At the RPBE ΔSCF on r²SCAN+rVV10 geometries level, a surface Ta atom (bonded to 5 N, and to N of the adsorbate; 0.6 Å below the adsorbate-free surface's top heavy atom; one of 2 alike) beside intact adsorbed SiMe2(NMe2)2 on distorted cubic TaN(100) without adsorbates (coverage 0.65 per nm²) (remark: its lab check passed, but had no case like this; the thin slab distorts; the surface is metastable, as it has a lower form; partly dissociated, with a bond stretched by over 18%; the slab is probably too thin, so it may be 0.4 eV off) shows a core-level Ta 4f7/2 binding-energy shift (relative to the substrate's own line) of -0.22 eV.